First-principles data

[DFT (PBEsol)] Fe3Ir [Pmmn, orthorhombic], (100) slab, 6.0 Å thick (remark: doubtful): work function = 5.22 eV
[DFT (r2SCAN)] K2Li3Br5 [C2/m], neutral F interstitial, 30-atom cell, from the pure elements (remark: doubtful: it includes the strain energy of another functional's geometry): formation energy E_f = -1.44 eV
[hybrid DFT (HSE06)] HfVS2Se2, sheet: DOS within ~0.4 eV of E_F = 0.150 states/eV per atom, spin polarization near the Fermi level = 48.43 %, maximum local spin moment = 1.418 μB
[DFT (PBEsol)] SrMg2Ir4Si4 [I-42m], Ge substituting for Si, 1 in 12: DOS within ~0.4 eV of E_F = 0.382 states/eV per atom
[TPSS] Sc4TaS2 [Cmcm, orthorhombic] (remark: doubtful: it includes the strain energy of another functional's geometry): enthalpy of formation = -0.88 eV atom⁻¹
[HLE16] MgV4O10 [P-1, triclinic], W dopant on a vanadium site (W_V) (4-fold site), sublattice concentration 1/8: total spin magnetic moment of the cell = 5.001 μB, maximum local spin moment = 1.803 μB
[DFT (PBEsol)] CaNiAsN [P4/nmm, tetragonal]: elastic stiffness coefficient c33 = 232.3 GPa, elastic stiffness coefficient c44 = 66.50 GPa, Poisson's ratio ν_H in the Hill approximation = 0.300, polycrystalline longitudinal elastic wave velocity v_l = 5.796 km/s, isotropic aggregate V_S = 3.098 km/s, θ_D from elastic constants = 422.3 K
[hybrid DFT (HSE06)] YNiAu [P2_1/c, monoclinic], (001) slab, 13.7 Å thick: DOS within ~0.2 eV of E_F = 0.480 states/eV per atom
[SG4] CsLaTe2 [R3m]: electron band mass = 0.64 m₀
[DFT (LDA)] MgSeO4 (magnesium selenate) [I-4, tetragonal], (100) slab, 13.5 Å thick: surface energy = 0.43 J m⁻²
[DFT (PBEsol)] Mg2Cd5ZnS8 [Cm, monoclinic], neutral Mg self-interstitial (Mg_i), 32 atoms per supercell: calculated largest spacing between adjacent energy levels near the Fermi level = 0.741 eV, calculated E_gap (HOMO-LUMO) = 0.741 eV
[rMS-RPBEl] CuF3 (copper trifluoride), freestanding sheet: maximum local spin moment = 1.125 μB